DFT results

* pristine NiSi(010) in the Pnma setting with b as the smallest lattice parameter, intact adsorbed CO, surface concentration Γ = 0.89 nm⁻²: r2SCAN on r2SCAN+rVV10 geometries (remark: the thin slab distorts; the surface is metastable, as it has a lower form) work function after adsorption 4.82 eV
* gaseous tBuNHNH2, name: tert-butylhydrazine: r2SCAN-D4//ωB97X-D3(BJ) adiabatic ionisation energy 6.98 eV
* the gas-phase dissociative ionization e⁻ + RuBr4 → RuBr3 + Br⁺ + 2 e⁻: CCSD(T)//ωB97X-D3(BJ) (remark: not checked against measurements) thermochemical threshold Eth(0 K) 13.71 eV
* gas-phase ligand-exchange reaction Al(CH3)3 + Si2H6 → AlH(CH3)2 + CH3SiH2SiH3: transition-state theory with Eckart tunneling on CCSD(T)//ωB97X-D3(BJ) (remark: not checked against measurements) log10 of the bimolecular rate constant in cm³/(molecule·s) at 100 °C (high-pressure limit) -28.2, log10 of the bimolecular rate constant in cm³/(molecule·s) at 200 °C (high-pressure limit) -25.3, log10 of the bimolecular rate constant in cm³/(molecule·s) at 300 °C (high-pressure limit) -23.4, log10 of the bimolecular rate constant in cm³/(molecule·s) at 400 °C (high-pressure limit) -22.1
* AsH3 on 2×1-reconstructed Si0.5Ge0.5(100) with both atoms of each dimer capped by one H, molecular adsorbate, areal density 0.82 nm⁻²: r2SCAN+rVV10 (remark: one random arrangement of the alloy) Bader charge on the adsorbate (net, positive for electron loss) -0.01 e, adsorption-induced vacuum level shift 0.00 eV
* interstitial N at the asymmetric 70° grain boundary (10 -6 -4 1)/(8 -6 -2 -9) in hcp Ru, site ranked 1 of 130 from the most stable by a learned potential, 0.99 solute atoms per nm²: LAK + Landauer transport (remark: the same calculation in r2SCAN missed its lab check on pure metals' clean boundaries) RA_doped − RA_clean -0.025 fΩ m², area-specific resistance 0.740 fΩ m², average reflection probability R for electrons incident from the (10 -6 -4 1) grain 50.9 %, average reflection probability R for electrons incident from the (8 -6 -2 -9) grain 56.8 %, Landauer conductance per unit cross-sectional area 0.7285 ×10¹⁵ S/m²
* amorphous SiO2 (OH/Si = 1/6, modeled as Si36O75H6), reaction Si-OH + H2 → Si-H + H2O of one molecule with one Si-OH bond, attack at Si with 4 O nearest neighbors, breaking a typical 1.62 Å bond to O, which has 1 H and 1 Si as neighbors and a bond angle of 116°: r2SCAN+rVV10 (remark: the glass is a bond-switching model) calculated band gap at Γ of the host cell before the molecule is added 6.12 eV, calculated reactant-state energy gap of the cell at the Gamma point (molecule alongside) 6.10 eV, calculated band gap Eg at Γ for the transition structure 5.75 eV, calculated zone-center band gap of the reacted supercell 6.30 eV
* perovskite phase of YAlO3, equilibrium Pnma lattice, pseudocubic axes a, b, c from shortest to longest: r2SCAN+rVV10 unit-cell dimension a 3.681 Å, b lattice parameter 3.705 Å, unit cell parameter c 3.705 Å, cell volume divided by the number of formula units 50.53 Å³